{"formula": "bare W(110)", "case": "Ru atom (bonded to 6 C, and to 4 W of the surface) of intact adsorbed Ru(EtCp)2, coverage 0.88 per nm²", "xc": "RPBE ΔSCF on r2SCAN+rVV10 geometries", "remark": "its lab check passed, but had no case like this; partly dissociated, with a bond stretched by over 18%; its calibration, in a metal, may not carry over; less sure for a transition metal in a compound", "core-level Ru 3d5/2 binding energy (from the Fermi level, calibrated to one measured line) [eV]": 279.96}
{"formula": "Ru(0001) with one hcp-bound O atom per four top-layer Ru atoms (2×2 periodicity)", "case": "surface Ru atom (bonded to O and 9 Ru, and to 2 C and Co of the adsorbate; 1.0 Å below the adsorbate-free surface's top heavy atom; one of 3 alike) beside intact adsorbed Co(CO)3(NO), at a coverage of 0.99/nm²", "xc": "PBEsol ΔSCF on r2SCAN+rVV10 geometries", "remark": "its lab check passed, but had no case like this", "core-level Ru 3d5/2 binding energy (from the Fermi level, calibrated to one measured line) [eV]": 280.21, "core-level Ru 3d5/2 binding-energy shift (relative to the substrate's own line) [eV]": 0.22}
{"formula": "clean RuAl(110)", "case": "surface Ru atom (bonded to 6 Al and 4 Ru, and to 2 C of the adsorbate; 0.2 Å above the adsorbate-free surface's top heavy atom) beside intact adsorbed CoCp2, at a coverage of 1.00/nm²", "xc": "PBEsol ΔSCF on r2SCAN+rVV10 geometries", "remark": "its lab check passed, but had no case like this; partly dissociated, with a bond stretched by over 18%; may be in another magnetic state; its calibration, in a metal, may not carry over; at best metastable, as a reacted form is lower", "core-level Ru 3d5/2 binding energy (from the Fermi level, calibrated to one measured line) [eV]": 279.01}
{"formula": "clean (110) surface of tantalum", "case": "Ru atom (in C14H17Ru; bonded to 7 C, and to 3 Ta of the surface) of reacted Ru(EtCp)2 (split into C14H17Ru (on Ta) and H (on Ta)), at a coverage of 0.81/nm²", "xc": "r2SCAN ΔSCF on r2SCAN+rVV10 geometries", "remark": "its lab check passed, but had no case like this; its calibration, in a metal, may not carry over; other products may be lower; less sure for a transition metal in a compound", "core-level Ru 3d5/2 binding energy (from the Fermi level, calibrated to one measured line) [eV]": 279.65}